Calculated properties

Crystal, Space group, Case, Theory, Remark, γ_surf [J m⁻²]
trigonal ReAu5Bi6Sb6, P-3, (10-12) face, r²SCAN, -, 0.52
monoclinic Mg17Zn5Ga2Se24, Pm, (010) face, r²SCAN, perhaps lowered by a distortion, 0.54
tetragonal CoGa2Al2, P4mm, "(100) face, no spin", r²SCAN, -, 0.72
triclinic NaSiSe2, P-1, (011) face, r2SCAN+rVV10, -, 0.34
hexagonal Ni2Nb9S6, P-62m, "(11-20) face, no spin", r2SCAN+rVV10, -, 1.59
PrRhTe, F-43m, (100) surface, r²SCAN, -, 0.89
rhombohedral CsAcO2, R-3m, (10-14) face, r2SCAN+rVV10, -, 0.54
Fe2Co4PdPt8Al, P4/mmm, (113) surface, r²SCAN, -, 1.93
monoclinic Lu6Sc5SiO17N, Cm, (001) face, r²SCAN, may be polar, 1.96
Ca3AlP3, Pnma, (102) surface, r²SCAN, perhaps lowered by a distortion, 0.81
cubic VW, Pm-3m, (110) face, r²SCAN, -, 3.14
C14 MgCo2, P63/mmc, (11-20) surface, r²SCAN, -, 1.72
orthorhombic Y2RhCuAs2, Pmmn, (120) face, r²SCAN, -, 1.20
trigonal Zr4In2C3, P-3m1, (0001) face, r2SCAN+rVV10, -, 0.77
tetragonal La4Cu4O4SeS3, P4mm, (110) face, r²SCAN, perhaps lowered by a distortion, 1.21
hexagonal LaNi4B, P6/mmm, "(10-10) face, no spin", r²SCAN, -, 1.81
orthorhombic Sm4Re3Al5, C222_1, (021) face, r²SCAN, -, 1.53
ScCo2Al, Fm-3m, (111) surface, r²SCAN, -, 2.12
tetragonal TaZnGa2, I-4m2, (110) face, r²SCAN, -, 1.62
orthorhombic Ni2Pt9CuZn3Al, Pmmm, (001) face, r²SCAN, -, 1.77
monoclinic La2PtGe, P2_1/m, (100) face, r²SCAN, -, 0.70
orthorhombic AlNbMoO6, Cmmm, (201) face, r2SCAN+rVV10, may be polar, 1.57
orthorhombic Tm3Pt3Ga8, Immm, (011) face, r²SCAN, -, 1.33
rhombohedral Tl3AsSe3, R3m, (10-11) face, r2SCAN+rVV10, -, 0.26